| crystal | symmetry | method | ΔEf [eV per atom] |
|---|---|---|---|
| BaPbHgO2Br2 | Cm, #8 | r2SCAN+rVV10 | -1.65 |
| CuMnCl6 | C2/m, #12 | r2SCAN+U+rVV10 | -0.84 |
| Ca2Ir3Ga9 | C2/c, #15 | r2SCAN | -0.63 |
| Y2RhIrIn4 | Amm2, #38 | r2SCAN | -0.70 |
| ZrPd12Al3 | P4/mmm, #123 | r2SCAN | -0.68 |
| Tl2ReBr2Cl4 | I4/mmm, #139 | r2SCAN+rVV10 | -1.01 |
| RbSrVSe4 | P21/m, #11 | r2SCAN+rVV10 | -1.42 |
| LiAuCm4O8 | Cmmm, #65 | r2SCAN | -2.81 |
| La5Au | Cm | r2SCAN | -0.27 |
| Sc6Ni2Ag | Immm, #71 | r2SCAN | -0.28 |
| La5Pt2As | I4/mcm, #140 | r2SCAN | -1.06 |
| CaLaPdCu | Amm2, #38 | r2SCAN | -0.47 |
| SnTa2O6 | C2/m | r2SCAN | -2.63 |
| La2CuCoO6 | P21/c, #14 | r2SCAN+U | -2.45 |
| PtGaTaO6 | P42nm, #102 | r2SCAN | -1.97 |
| Cs2Rb2V2O7 | C2/m, #12 | r2SCAN | -2.47 |
| RbNaHfS3 | C2/c | r2SCAN+rVV10 | -1.69 |
| CsNaPdH2 | I4mm | r2SCAN | -0.24 |
| C32H26N2O4 | P-1, #2 | r2SCAN+rVV10 | -0.18 |
| Ba6Sb2N | Cmce, #64 | r2SCAN+rVV10 | -0.97 |
| DyCoSi2 | Cmcm | r2SCAN | -0.76 |
| C16H11NO2 | P-1, #2 | r2SCAN+rVV10 | -0.12 |
| LiHfIrSi | F-43m, #216 | r2SCAN | -0.87 |
| ZrNbPd14 | P4/mmm, #123 | r2SCAN | -0.36 |
| LiV2F6 | P42/mnm, #136 | r2SCAN+U | -3.16 |
| LaY2Rh9 | R-3m, #166 | r2SCAN | -0.59 |
| Rb4GeWSe6 | P1 | r2SCAN+rVV10 | -0.97 |
| VBSe3 | R-3, #148 | r2SCAN+rVV10 | -0.54 |
| KNaWF6 | P-31c, #163 | r2SCAN+U | -2.92 |
| Tl2ZnGeSe4 | I-42m, #121 | r2SCAN+rVV10 | -0.54 |
| Rb4TlLa3S8 | R-3m, #166 | r2SCAN+rVV10 | -1.79 |
| BiMgTi(PO4)3 | R3c, #161 | r2SCAN | -2.47 |